* InCdScC2 (space group P-4m2): MACE-MPA-0 (machine-learned potential) elastic constant C11 100.4 GPa, elastic constant C12 122.7 GPa, elastic constant C13 41.56 GPa, elastic constant C33 182.8 GPa, elastic constant C44 -60.80 GPa